Computed values

| crystal | symmetry | theory | DOS at E_F [per eV per atom] |
|---|---|---|---|
| tetragonal Sr₂Pd₄AgSb₃ | No. 115 | r2SCAN meta-GGA | 0.44 |
| tetragonal La₂Ni₄InSb₃ | No. 115 | r2SCAN meta-GGA | 0.48 |
| tetragonal Ga₃Bi | No. 99 | r2SCAN meta-GGA | 0.40 |
| La5YIn3 | P63/mcm | r2SCAN meta-GGA | 1.02 |
| tetragonal Y₃Co₂Ga | No. 123 | r2SCAN meta-GGA | 0.42 |
| orthorhombic Ba₂Pd₃Sn₅ | No. 72 | r2SCAN meta-GGA | 0.38 |
| monoclinic CuRhTeO₆ | No. 15 | r²SCAN+U | 0.33 |
| monoclinic FeCu₅ | No. 12 | r2SCAN meta-GGA | 0.48 |
| monoclinic Cs₃PtP₂ | No. 15 | r²SCAN+rVV10 | 0.13 |
| Ir3Zn8 | C2/m | r2SCAN meta-GGA | 0.24 |
| monoclinic Nd₃Pt₇Sb₄ | No. 12 | r2SCAN meta-GGA | 0.45 |
| orthorhombic BaPtAs₂ | No. 63 | r2SCAN meta-GGA | 0.32 |